First-principles data

MS-PBEl run on Zr4CO (Pnc2, #30), neutral C-site vacancy (V_C), 24-atom cell, chemical potentials of the pure elements (remark: doubtful: it includes the strain energy of another functional's geometry) finished: E_form = 1.71 eV
r2SCAN+rVV10 run on La3MnGaS7 (P6_3, #173), neutral La-site vacancy (V_La), 24-atom cell, chemical potentials of the pure elements (remark: not the ground state) finished: E_form = 8.42 eV